RbIrTe2 [P63/mmc] by SCAN -> mean electron mass 0.25 electron masses
CGe12Si3 [P3m1] by r2SCAN -> density of states within about 0.4 eV of the Fermi level 0.053 states/eV per atom
WGaS4 [C2/m] by PBEsol -> calculated band gap 0.00 eV
RuZnGaAl [F-43m] by HSE06 -> density of states within about 0.2 eV of the Fermi level 0.395 states/eV per atom, mean Fermi velocity 7.417 10⁵ m/s